First-principles data

PBEsol predicts that Ga₃AlSb₄ [Pmm2, orthorhombic] (remark: doubtful: the gap is so narrow that the bands may be inverted) has a directionally averaged hole effective mass (harmonic mean) of 0.069 m_e.

LDA gives Al₄TeSe₂S [P3m1, trigonal] a directionally averaged hole effective mass (harmonic mean) of 0.305 m_e.

PBE+D3 gives Ga3PAsSb [Imm2] (-1.2% uniaxial strain along [001]) a directionally averaged hole effective mass (harmonic mean) of 0.100 m_e.

revPBE gives SrTiO₃ [P4mm, tetragonal] a directionally averaged hole effective mass (harmonic mean) of 1.279 m_e.

mBJ gives SnSi₄C₅ [Imm2, orthorhombic] ((001)-plane biaxial strain: +1%) (remark: doubtful) a directionally averaged hole effective mass (harmonic mean) of 0.661 m_e.

PBEsol gives BaSrHfZrO₆ [Pmmm, orthorhombic] (-0.5% axial strain in the [001] direction) (remark: doubtful) a directionally averaged hole effective mass (harmonic mean) of 1.247 m_e.

AM05 predicts that Zr₃N₂O₃ [Cmc2₁, orthorhombic] ((001)-plane biaxial strain: -2.25%) has a directionally averaged hole effective mass (harmonic mean) of 1.610 m_e.

PBE predicts that Ba2TiSnO6 [P4/mmm] (at 6 GPa) (remark: doubtful) has a directionally averaged hole effective mass (harmonic mean) of 1.194 m_e.

PBE predicts that MoSSe [P6̄m2, hexagonal] (-1.5% axial strain in the [112̄0] direction) has a directionally averaged hole effective mass (harmonic mean) of 0.818 m_e.

PBEsol gives Ge2Sc2SeTe4 [Cm] a directionally averaged hole effective mass (harmonic mean) of 0.147 m_e, a Voigt–Reuss–Hill shear modulus of 28.97 GPa, a VRH Young's modulus of 71.28 GPa, a Poisson's ratio ν_H in the Hill approximation of 0.230 and a longitudinal sound speed in the polycrystalline material of 3.825 km/s.

PBEsol predicts that HfZrO₄ [P4̄m2, tetragonal] (+2% axial strain in the [110] direction) (remark: doubtful) has a directionally averaged hole effective mass (harmonic mean) of 1.476 m_e.

LDA predicts that BaHgO₂ [R3̄m, rhombohedral] (+2.4% axial strain in the [11̄00] direction) (remark: doubtful) has a directionally averaged hole effective mass (harmonic mean) of 1.162 m_e.

PBE gives Hf₄SnGeSi₂O₁₆ [P4̄m2, tetragonal] ((001)-plane biaxial strain: -0.75%) (remark: doubtful) a directionally averaged hole effective mass (harmonic mean) of 2.801 m_e.

PBE predicts that HfSn₃O₈ [P2/m, monoclinic] has a directionally averaged hole effective mass (harmonic mean) of 1.700 m_e.

GLLB-SC gives SiO2 [Ama2] (+1% biaxial strain in the (100) plane) a directionally averaged hole effective mass (harmonic mean) of 4.088 m_e.

WC gives Na₂SiO₃ [Cmc2₁, orthorhombic] ((010)-plane biaxial strain: +2%) (remark: doubtful) a directionally averaged hole effective mass (harmonic mean) of 3.270 m_e.